AuCu3Sn2Bi2 (P3m1), neutral Au-on-Cu antisite (next to 1 Au, 1 Cu and 6 Sn), 32-atom cell, from the pure elements by SOGGA (remark: doubtful: it includes the strain energy of another functional's geometry) → defect formation energy -0.41 eV
Cu₂TiHfGe₄ (P4mm), point defect Cu_Ti⁰, 32 atoms per supercell, pure elements as reference by optPBE-vdW (remark: doubtful: it includes the strain energy of another functional's geometry) → defect formation energy 2.83 eV
IrLaSiP (P4/nmm), point defect V_P⁰, 32 atoms per supercell, pure elements as reference by HSE06 (remark: doubtful: it includes the strain energy of another functional's geometry) → defect formation energy 1.80 eV
NiPt₃Co₂ (P3̄), point defect V_Pt⁰, 36 atoms per supercell, pure elements as reference by LDA (remark: doubtful: it includes the strain energy of another functional's geometry) → defect formation energy 2.26 eV
MgBa₂P₂ (Ibam), point defect Liᵢ⁰, 30 atoms per supercell, pure elements as reference by PET-MAD-S 1.6 (machine-learned potential) → defect formation energy -0.01 eV
TlCuZrSe3 (Cmcm), neutral Zr interstitial, 36-atom cell, from the pure elements by PET-OMat-S (machine-learned potential) → defect formation energy 0.81 eV
Ir4Pt5 (I4/mmm), neutral Pt vacancy (next to 4 Ir and 8 Pt), 27-atom cell, Ir-rich by PBEsol → defect formation energy 1.24 eV
Al₃GaN₄ (P4̄m2), point defect V_N⁰ (next to 2 Al and 2 Ga), 32 atoms per supercell, pure elements as reference by HSE06 (remark: doubtful: it includes the strain energy of another functional's geometry) → defect formation energy 5.03 eV
Fe₃LaBa₂O₉ (P3̄m1), point defect V_O⁰ (site 2 of 2), 45 atoms per supercell, pure elements as reference by r2SCAN → defect formation energy 2.13 eV
Au3In (Pm-3m), neutral In vacancy, 32-atom cell, Au-rich by LDA (remark: doubtful: it includes the strain energy of another functional's geometry) → defect formation energy 1.45 eV
Cd3Hg3Zn2Se8 (Cmm2), neutral Hg vacancy (site 1 of 2), 32-atom cell, from the pure elements by PET-OMat-S (machine-learned potential) → defect formation energy 1.95 eV
AlTaY (P4/nmm), point defect V_Al⁰, 24 atoms per supercell, pure elements as reference by BLYP (remark: doubtful: it includes the strain energy of another functional's geometry) → defect formation energy 2.15 eV
AuAg2 (I4/mmm), neutral Au vacancy, 27-atom cell, Au-rich by HSE06 (remark: doubtful: it includes the strain energy of another functional's geometry) → defect formation energy 0.70 eV
Zn₂MgS₃ (I4̄m2), point defect Sᵢ⁰, 30 atoms per supercell, pure elements as reference by HSE06 (remark: doubtful: it includes the strain energy of another functional's geometry) → defect formation energy 1.64 eV
GaAu₆Mg₅ (C2/m), point defect V_Mg⁰ (next to 8 Au and 6 Mg), 24 atoms per supercell, pure elements as reference by LDA (remark: doubtful) → defect formation energy 2.16 eV
SnGeSeTe (R3m), point defect Te_Sn⁰, 28 atoms per supercell, pure elements as reference by PBEsol (remark: doubtful) → defect formation energy 1.65 eV
Ge2BiInTe5 (P3m1), neutral Ge-on-In antisite, 36-atom cell, from the pure elements by r2SCAN+rVV10 → defect formation energy 0.48 eV
GaYF₆ (Fm3̄m), point defect V_F⁰, 32 atoms per supercell, pure elements as reference by HSE06 (remark: doubtful: it includes the strain energy of another functional's geometry) → defect formation energy 6.13 eV
RuMoNb₂ (P4/mmm), point defect Ru_Mo⁰, 32 atoms per supercell, pure elements as reference by PET-MAD-S 1.6 (machine-learned potential) → defect formation energy -0.28 eV
AlGa₂As₃ (R3), point defect V_Al⁰ (site 1 of 2), 48 atoms per supercell, pure elements as reference by r2SCAN+rVV10 (remark: doubtful: it includes the strain energy of another functional's geometry) → defect formation energy 4.34 eV
InZn₄Ag₃La₂ (P4̄m2), point defect La_Ag⁰ (4-fold site), 30 atoms per supercell, pure elements as reference by PBEsol → defect formation energy 0.80 eV
SnPb₂Mg₂S₅ (R3m), point defect V_Pb⁰ (site 1 of 2), 30 atoms per supercell, pure elements as reference by HSE06 → defect formation energy 0.63 eV
Bi₃GaAg₃S₈ (R3̄m), point defect Ga_Ag⁰, 30 atoms per supercell, pure elements as reference by MACE-MPA-0 (machine-learned potential) → defect formation energy -1.28 eV
Pd13In3 (Amm2), neutral Pd vacancy (site 5 of 7), 32-atom cell, Pd-rich by r2SCAN+D3(BJ)-ATM → defect formation energy 1.38 eV
Zn₂Cd₃S₄Te (Imm2), point defect V_Zn⁰ (next to 2 S and 2 Te), 30 atoms per supercell, pure elements as reference by LDA (remark: doubtful: it includes the strain energy of another functional's geometry) → defect formation energy 2.23 eV
NiIn2Te4 (I-4), neutral Ni-on-In antisite (site 1 of 2), 35-atom cell, from the pure elements by AM05 (remark: doubtful: it includes the strain energy of another functional's geometry) → defect formation energy 0.87 eV
ZrHf₄S₉Te (P3m1), point defect V_Hf⁰ (site 1 of 4), 45 atoms per supercell, pure elements as reference by rMS-RPBEl (remark: doubtful: it includes the strain energy of another functional's geometry) → defect formation energy 4.14 eV
GeSi₂ (P4̄m2), point defect V_Si⁰ (site 3 of 5), 48-atom supercell, Si-rich conditions by PET-MAD-S 1.6 (machine-learned potential) → defect formation energy 3.33 eV
In₃PAs₂ (P3m1), point defect V_As⁰ (site 1 of 4), 48 atoms per supercell, pure elements as reference by HSE06 (remark: doubtful: it includes the strain energy of another functional's geometry) → defect formation energy 2.84 eV
Ga8As7Sb (P3m1), neutral As interstitial, 48-atom cell, from the pure elements by r2SCAN → defect formation energy 3.00 eV
Ga₂PSb (P1), point defect V_Sb⁰ (site 1 of 3), 24 atoms per supercell, pure elements as reference by PBEsol → defect formation energy 2.20 eV
Ca2ZnGa4Al3 (P-4m2), neutral Ca vacancy, 30-atom cell, from the pure elements by PET-OMat-S (machine-learned potential) → defect formation energy 2.35 eV